Calculated properties

| Crystal | System | Theory | Remark | Transition level above valence band of 4H-SiC (+2/+1) [eV] |
|---|---|---|---|---|
| model 3 of an O vacancy near the interface of SiO$_{2}$ on polar 4H-SiC faces | depth 3.8 Å from interface 1 into amorphous SiO$_{2}$, 4H-SiC Si face (0001), site bonded to 2 Si | TASK | one site in one model; a metastable level in HSE06; includes a wider rearrangement of the stack; the carrier is trapped on other atoms nearby; its rebonding leaves an atom further out short of a bond; not converged with the cell's size; the same calculation in HSE06 missed its lab check | 1.45 |